Computed values

r²SCAN predicts that RbFeO2 (space group Pna21) has a calculated minimum direct band gap of 2.84 eV.

HSE gives Cu2Ta4O11 (space group C2/c) a calculated minimum direct band gap of 2.77 eV.

r²SCAN gives Ti6Se7S2 (space group R-3) a calculated minimum direct band gap of 0.66 eV and a calculated Eg (with SOC) of 0.63 eV.

HSE predicts that Si17As12 (space group F-43m) has a calculated minimum direct band gap of 0.92 eV, a calculated Eg (with SOC) of 0.85 eV, a ρ of 2.98 g/cm3 and an E_hull (compound itself excluded from the hull) of 226 meV atom⁻¹.

r²SCAN+U predicts that CrO (space group Cccm) has a calculated minimum direct band gap of 1.74 eV.

HSE gives LiTcO4 (space group P-1) a calculated minimum direct band gap of 4.81 eV.

r²SCAN+U predicts that NH4FeMo2O8 (space group Pnma) has a calculated minimum direct band gap of 2.85 eV.

r²SCANh predicts that NaCa6Ni3O12 (space group C2) has a calculated minimum direct band gap of 1.82 eV, a ρ of 4.22 g/cm3 and an E_hull (compound itself excluded from the hull) of 12 meV atom⁻¹.

r²SCANh predicts that Li2PoS3 (space group C2/c) has a calculated minimum direct band gap of 2.56 eV, a ρ of 4.43 g/cm3 and an E_hull (compound itself excluded from the hull) of -48 meV atom⁻¹.

HSE predicts that RbBC8 (space group Pm) has a calculated minimum direct band gap of 0.54 eV.

r²SCAN+rVV10 predicts that Zn2TeS (space group Pna21) has a calculated minimum direct band gap of 2.25 eV.

r²SCAN+rVV10 gives PtIrBr7 (space group P-1) a calculated minimum direct band gap of 0.33 eV.

r²SCAN+rVV10 gives LuMoO3 (space group P-1) a calculated minimum direct band gap of 1.45 eV.

HSE gives Th2SbON (space group I-4m2) a calculated minimum direct band gap of 1.01 eV.

HSE predicts that BaMn3FeF11 (space group C2) has a calculated minimum direct band gap of 2.20 eV.

HSE gives In2SeS (space group P3m1) a calculated minimum direct band gap of 1.88 eV.